{"formula": "BaAu2ZnIn", "sg": "F222", "xc": "HSE06", "density of states within about 0.4 eV of the Fermi level [states/eV per atom]": 0.458}
{"formula": "tetragonal AlAs", "sg": "P4_2/mnm, #136", "xc": "sX-LDA", "remark": "doubtful: it includes the strain energy of another functional's geometry", "energy relative to the zinc blende structure [meV/atom]": 77.61}
{"formula": "cubic NaLaOsH6", "sg": "F-43m, #216", "xc": "PET-MAD-S 1.6 (machine-learned potential)", "shear modulus (Hill average) [GPa]": 35.97, "Young's modulus (Hill average) [GPa]": 90.31, "elastic constant C11 [GPa]": 114.8, "elastic constant C12 [GPa]": 34.90, "elastic constant C44 [GPa]": 33.55, "Poisson's ratio (Hill average)": 0.255}
{"formula": "monoclinic Sc3Co6CdIn2", "sg": "C2/m, #12", "xc": "OFR2", "remark": "doubtful: it includes the strain energy of another functional's geometry", "energy of formation [eV/atom]": -0.14}